First-principles data

Ni3Al (Pm-3m), randomly placed interstitial O atoms, 5.8 per 100 lattice sites, begun with parallel moments / r2SCAN on PBEsol geometries (remark: any ferromagnetism of this host is weak, and may not be real; this functional tends to overestimate metals' moments) / DOS at EF: 0.67 states/(eV atom)
cubic OsAl (No. 221), isolated 1.12 nm thick (111) slab, 13 atomic layers, both faces Al-terminated / PBEsol + non-self-consistent spin-orbit coupling on rescaled r2SCAN geometries / DOS at EF: 0.860 states/(eV atom)